{"formula": "Zr2VCN2", "sg": "Imm2", "case": "(010) surface, 4.5 Å film", "xc": "r2SCAN", "work function Φ [eV]": 2.53}
{"formula": "Ca2LaAg2Ge2", "case": "film, in (11-20) orientation,, film thickness ~11 Å, plane indexed on the ordered lattice, Au replacing the outermost Ag atoms", "xc": "r2SCAN", "work function Φ [eV]": 3.26}
{"formula": "NbCoGe(11-20) slab", "sg": "P6_3mc", "case": "4.0 Å slab", "xc": "LDA", "work function Φ [eV]": 4.55}
{"formula": "SrPd4Si4", "case": "(100) film, about 8 Å thick (on the ordered crystal's own axes)", "xc": "SG4", "work function Φ [eV]": 4.07}
{"formula": "Ca3RhCu(001) slab", "sg": "Pmmn", "case": "12.9 Å slab", "xc": "r2SCAN", "work function Φ [eV]": 3.23}
{"formula": "HfSn4SSe9", "case": "point defect P_Se (site 2 of 9) in a sheet, substitution level 1/18", "xc": "HSE06", "remark": "doubtful", "work function Φ [eV]": 6.20}
{"formula": "SrNi2Ga2", "case": "(001) film, about 9 Å thick (on the ordered crystal's own axes)", "xc": "PBEsol", "work function Φ [eV]": 3.69}
{"formula": "neptunium diarsenide(100) slab", "sg": "P4/nmm", "case": "3.9 Å slab", "xc": "PBEsol", "work function Φ [eV]": 4.51}
{"formula": "chromium monogermanide(10-10) slab", "sg": "P6/mmm", "case": "14.3 Å slab", "xc": "PBEsol", "work function Φ [eV]": 4.50}
{"formula": "Hf2TiNbN4(100) slab", "sg": "I-4m2", "case": "11.0 Å slab", "xc": "r2SCAN", "work function Φ [eV]": 2.48}
{"formula": "Ag2RuBr6", "case": "sheet", "xc": "r2SCAN", "work function Φ [eV]": 6.24}
{"formula": "Pt4PdZn5(110) slab", "sg": "P4/mmm", "case": "6.0 Å slab", "xc": "LDA", "work function Φ [eV]": 5.11}
{"formula": "AgAl3(010) slab", "sg": "Pmmn", "case": "6.0 Å slab", "xc": "r2SCAN+rVV10", "work function Φ [eV]": 4.47}
{"formula": "Rb3O4F(110) slab", "sg": "I4/mmm", "case": "11.4 Å slab", "xc": "r2SCAN", "work function Φ [eV]": 3.84}
{"formula": "Au3Cu", "sg": "R-3m", "case": "(10-10) surface, 8.2 Å film", "xc": "WC", "work function Φ [eV]": 4.99}
{"formula": "Mg3PtGa3Ge2(10-10) slab", "sg": "P-62m", "case": "5.8 Å slab", "xc": "HSE06", "work function Φ [eV]": 4.19}
{"formula": "WRuO4", "sg": "Cmmm", "case": "(100) surface, 10.2 Å film", "xc": "r2SCAN", "work function Φ [eV]": 5.73}
{"formula": "SrPt2As2", "sg": "P21/c", "case": "(010) surface, 4.5 Å film", "xc": "PBEsol", "work function Φ [eV]": 3.46}
{"formula": "Y5InTe4(100) slab", "sg": "I4/m", "case": "9.6 Å slab", "xc": "optB86b-vdW", "work function Φ [eV]": 3.31}
{"formula": "Ru2CoNi3(11-20) slab", "sg": "P3m1", "case": "5.2 Å slab", "xc": "PBEsol", "work function Φ [eV]": 4.58}
{"formula": "TaIrZn2(110) slab", "sg": "F-43m", "case": "6.5 Å slab", "xc": "PBEsol", "work function Φ [eV]": 4.66}
{"formula": "TiRu6Si5(010) slab", "sg": "Cmmm", "case": "12.4 Å slab", "xc": "r2SCAN+SOC", "work function Φ [eV]": 4.91}
{"formula": "TaRhGe(010) slab", "sg": "Pnma", "case": "5.7 Å slab", "xc": "rev-vdW-DF2", "work function Φ [eV]": 4.93}
{"formula": "Hf5N4(10-11) slab", "sg": "R-3m", "case": "11.0 Å slab", "xc": "TM", "work function Φ [eV]": 3.94}
{"formula": "MgAgF4(001) slab", "sg": "P2_1/c", "case": "10.8 Å slab", "xc": "HSE06", "work function Φ [eV]": 7.36}
{"formula": "Sc3Hf2N4(001) slab", "sg": "C2/m", "case": "13.4 Å slab", "xc": "PBEsol", "work function Φ [eV]": 3.70}
{"formula": "ZrIr2Si", "case": "film, in (001) orientation,, ~10 Å thick, indexed on the ordered crystal's axes", "xc": "MS-PBEl", "work function Φ [eV]": 4.41}
{"formula": "Ta4VMn5(101) slab", "sg": "P4/mmm", "case": "8.8 Å slab", "xc": "HSE06", "work function Φ [eV]": 3.81}
{"formula": "NbPt2Pd6", "sg": "C2/m", "case": "(001) surface, 17.7 Å film", "xc": "SCAN+rVV10", "work function Φ [eV]": 5.08}
{"formula": "Cu2InSeS2(010) slab", "sg": "Cc", "case": "17.4 Å slab", "xc": "r2SCAN", "work function Φ [eV]": 5.62}
{"formula": "ScZrGa4", "sg": "Imm2", "case": "(010) surface, 13.1 Å film", "xc": "HSE12", "work function Φ [eV]": 4.31}
{"formula": "iridium", "case": "film, in (0001) orientation,, around 13 angstroms thick, outermost iridium swapped out for palladium", "xc": "TASK", "work function Φ [eV]": 4.46}